Computed values

compound & space group & case & method & remark & result \\
\hline
the gas-phase dissociative ionization e⁻ + SnF4(C2H4) → SnF4 + C2H4⁺ + 2 e⁻ & - & - & B2GP-PLYP-D3(BJ)//ωB97X-D3(BJ) & not checked against measurements & thermochemical threshold energy at 0 K 10.63 eV \\
layer of atomic F on the Ir(111) surface & - & F areal density 5.2 atoms nm⁻² & BEEF-vdW on rescaled rev-vdW-DF2 geometries & the same calculation in rev-vdW-DF2 missed its lab check on pure metals; metastable, as a structure with another adatom moved lies lower & mean adsorption energy per F atom (F taken from gaseous HF minus ½ H2, negative if exothermic) 0.29 eV \\
gaseous SeOF2 & - & name: difluorooxoselenium & binary-encounter-Bethe (BEB) theory on Hartree-Fock orbitals with an ωB97M-V threshold & not checked against measurements & electron-impact ionization rate coefficient (Maxwellian electrons, kT = 2 eV) 2.8e-17 m³/s; electron-impact ionization rate coefficient (Maxwellian electrons, kT = 3 eV) 3.6e-16 m³/s; electron-impact ionization rate coefficient (Maxwellian electrons, kT = 5 eV) 3.5e-15 m³/s; electron-impact ionization rate coefficient (Maxwellian electrons, kT = 10 eV) 2.6e-14 m³/s \\
cubic InCu$_4$Sc & F-43m & r2SCAN-optimized geometry & r2SCAN+SOC & - & mean Fermi velocity 4.48 ×10⁵ m/s \\
cubic InPtLi$_2$ & F-43m & - & LAK & not checked against measurements & product ρλ of resistivity and mean free path (constant mean free path) 9.44 ×10⁻¹⁶ Ω m² \\
the aqueous cleavage of the Si-O bond of SiF3-OSi(OH)3 (a cluster model of SiO2) by HF2⁻ with NH4⁺ & - & 3 further explicit waters, etchant at 1 mol/L, its parts already together, associative path & ωB97M-V/SMD//B3LYP-D4 & this method missed its lab check; the change with temperature is unreliable & Gibbs energy barrier at 80 °C (largest rise from the reactants or any minimum reached first) 25.1 kJ/mol; log10 of the Eyring rate per bond in s⁻¹ (80 °C, 1 mol/L of preassociated etchant) 9.1 \\
α-silicon nitride & - & Ag$_{\mathrm{i}}$ defect & DD-RSH-CAM & a lower state may be missing; less sure for a partly filled d or f shell; a charge may not be stable; an unsure finite-size correction; the carriers may be the host's own; this method missed its lab check & transition level above valence band (-4/-5) 6.97 eV; transition level below conduction band (-4/-5) 0.28 eV \\
neutral Ar atom interacting with a neutral Rb atom in vacuum & - & lowest-lying state found, unrestricted orbitals & scalar-relativistic r2SCAN & - & expectation value of S² (1.8 Å apart) 0.75; expectation value of S² (2 Å apart) 0.75; expectation value of S² (2.2 Å apart) 0.75; expectation value of S² (2.4 Å apart) 0.75; expectation value of S² (2.6 Å apart) 0.75; expectation value of S² (2.8 Å apart) 0.75 \\
dissociation of adsorbed CH$_3$N(C)CH$_2$CNCH$_2$ into adsorbed CH$_3$N(C)CH$_2$CNCH and H on Co(0001) & - & - & RPBE//rev-vdW-DF2 & - & activation barrier from the adsorbed reactant 0.65 eV \\
regular Zn-O bonding site near the all-amorphous interface of Al$_2$O$_3$ on InGa$_3$Zn$_2$O$_8$ & - & 0.5 Å into the amorphous InGa3Zn2O8 from interface 2, total charge 0, reaction: Zn-O + H2 → Zn-H + H-O & HSE06 + transition-state theory with a kT/h prefactor & one path at one site in one model; the H2 is bound to the site; not checked against measurements & log10 of the zero-point-corrected reverse rate per second (at 125 °C) 10.6; log10 of the zero-point-corrected reverse rate per second (at 400 °C) 11.7 \\
Na adatom on suspended single-layer 1H-MoS$_2$ with a single Nb_Mo substitution & - & - & HSE06+rVV10 on r2SCAN+rVV10 geometries & the same calculation in r2SCAN+rVV10 missed its lab check & binding energy (at its deepest site, against the free atom, positive if bound) 3.43 eV; energy relative to the free atom (at the transition state for passing through) 5.78 eV; energy relative to an adatom on the pristine sheet (at its deepest site) -1.96 eV; energy relative to an adatom on the pristine sheet (at the transition state for passing through) 7.25 eV \\
rhombohedral LAO & - & V$_{\mathrm{Al}}$–H$_{\mathrm{i}}$ complex, ground-state configuration in each charge state & DFT-r2SCAN & rough, as the host's stress is far from linear; not checked against measurements & lowest principal value of the elastic dipole (positive if it expands the crystal) (charge -2, Fermi level at the valence band top) 5.3 eV; middle principal value of the elastic dipole (positive if it expands the crystal) (charge -2, Fermi level at the valence band top) 10.3 eV; highest principal value of the elastic dipole (positive if it expands the crystal) (charge -2, Fermi level at the valence band top) 10.5 eV \\
cyclo[C(CHCH)CHCHCHCH](ads) + O(ads) → cyclo[C(CHC)CHCHCHCH](ads) + OH(ads) on Ru(0001) & - & - & rev-vdW-DF2 & not checked against measurements & reaction energy (each species adsorbed separately) 0.49 eV \\
cubic ruthenium aluminide & Pm-3m & self-supporting film (orientation (100), thickness 0.45 nm), thickness 3 atomic layers, two Al-terminated surfaces, T = 300 K, I ∥ [011] & DFT-r2SCAN & not checked against measurements; magnetic here, unlike the bulk, perhaps spuriously & ballistic conductance per width (Fermi level shifted by -0.2 eV) 2.44 G₀/nm; ballistic conductance per width (Fermi level shifted by -0.1 eV) 2.92 G₀/nm; ballistic conductance per width (Fermi level shifted by +0.1 eV) 3.22 G₀/nm; ballistic conductance per width (Fermi level shifted by +0.2 eV) 3.37 G₀/nm \\
amorphous oxide with a metal composition of In:Ga:Zn = 1:1:4 & - & O atom (neighbours Ga at 1.85 Å (which has 3 O), Ga at 1.90 Å (4 O), In at 2.14 Å (5 O); 2.93 Å from the defect) at an O vacancy holding one H (charge -1; as H on metal; the missing O was bonded to 1 Ga and 3 Zn; nearest metals Ga at 1.7 Å, Zn at 2.0 Å, Zn at 2.5 Å, Zn at 2.6 Å and Zn at 3.3 Å) & HSE06 ΔSCF on r2SCAN geometries & not checked against measurements; a learned potential made the glass; it may ionize in a larger cell; metals trap two of the electrons, and in HSE06 such forms are almost never as stable as charge +1; includes a lasting rearrangement of the glass; without the cell's charged background, about 0.2 eV higher per unit of positive charge & core-level O 1s binding-energy shift (relative to its element's mean in the defect-free film) -0.21 eV \\
normal-density amorphous SiO$_2$ generated by bond switching & - & reaction Si-O + NH3 → Si-NH2 + H-O of one molecule with one Si-O bond, attack at the Si of one SiO4 unit, 1.64 Å bond picked for low final-state energy, leaving O shared by 2 Si with a bridging angle of 143° & r2SCAN+rVV10 & this method missed its lab check on reaction energies; the glass is a bond-switching model & reaction energy (from the free gas and the empty glass, negative if favourable) -0.44 eV \\
tetragonal In$_4$Rb & I4/mmm & r2SCAN-optimized geometry & DFT-r2SCAN & - & ballistic conductance per area (across the (001) plane) 0.190 ×10¹⁵ S/m²; ballistic conductance per area (across the (100) plane) 0.404 ×10¹⁵ S/m²; ballistic conductance per area (across the (110) plane) 0.379 ×10¹⁵ S/m²; ballistic conductance per area (across the (101) plane) 0.386 ×10¹⁵ S/m²; ballistic conductance per area (across the (111) plane) 0.369 ×10¹⁵ S/m² \\
dissociation of adsorbed CH$_3$NH into adsorbed CH$_3$N and H on Mo(111) & - & - & r2SCAN+rVV10//rev-vdW-DF2 & the same calculation in rev-vdW-DF2 missed its lab check & activation barrier from the adsorbed reactant 1.07 eV \\
gas-phase reaction V(NtBu)(NMe2)3 → V(NtBu)H(NMe2)2 + MeN=CH2 & - & - & ωB97M(2)//PBE0-D3(BJ) & not checked against measurements & reaction enthalpy at 298 K 178.5 kJ/mol \\
reaction of the HF$_2$⁻ anion with In(OH)F(H$_2$O)–NHIn(OH)$_2$(H$_2$O) (model compound for InN) that cleaves the In–N linkage in water & - & 3 additional explicit water molecules, 1 M etchant, pathway in which the metal first binds the incoming group & PBE0-D3(BJ)/SMD//B3LYP-D4 & this method missed its lab check; the change with temperature is unreliable; the metal has fewer neighbors than in many solids, so may react far more easily than its film; the metal may hold too few waters; ωB97M-V's barriers on metals are below measured ones; forms with a further bridge, which can be much lower, were left out & log10 of the Eyring rate per bond in s⁻¹ (80 °C, 1 mol/L of etchant) 2.4 \\
layered hexagonal (held flat) AlN with In on 16.7% of the cation sites & - & clamped to the wurtzite phase's (0001) plane at -2% biaxial strain, one quasi-random Al40In8N48 cell & DFT-r2SCAN & not checked against measurements & lattice constant a 3.113 Å; lattice constant c 5.079 Å \\
amorphous oxide with a metal composition of In:Ga:Zn = 10:1:1 & - & O atom (bonded to 4 In; 2.56 Å from the defect) at an O vacancy (charge +2; the missing O was bonded to 4 In; nearest metals In at 2.2 Å, In at 2.5 Å, In at 2.6 Å, In at 2.6 Å and In at 3.7 Å) & LAK on r2SCAN geometries & such values missed their lab check; a learned potential made the glass & quadrupole coupling C_Q of ¹⁷O -2.39 MHz \\
Cu/Rh(111) (single adatom, B step, triangular microfacet) & - & - & transition-state theory on PBEsol & the same calculation in r2SCAN+rVV10 missed its lab check on barriers; the prefactor is assumed, and may be tenfold off & rate per path of descending the step by exchange (25 °C) 2.6 s⁻¹; rate per path of descending the step by exchange (100 °C) 640 s⁻¹; rate per path of descending the step by exchange (250 °C) 340000 s⁻¹; rate per path of descending the step by exchange (400 °C) 1.1e+07 s⁻¹ \\
amorphous In-Zn oxide (In:Zn = 5:1) & - & O atom (bonded to 3 In and 1 Zn; 2.57 Å from the defect) at an O vacancy holding two H (charge +2; as one H on metal and a hydroxyl; the missing O was bonded to 4 In and 1 Zn; nearest metals Zn at 2.0 Å, In at 2.3 Å, In at 2.6 Å, In at 2.7 Å and In at 2.8 Å) & DFT-r2SCAN & not checked against measurements; a learned potential made the glass; without the cell's charged background, about 0.2 eV higher per unit of positive charge; with the core hole its sign may differ & initial-state O 1s binding-energy shift (relative to its element's mean in the defect-free film) 0.08 eV; initial-state O 1s binding-energy shift (relative to the same atom without the defect) 0.42 eV \\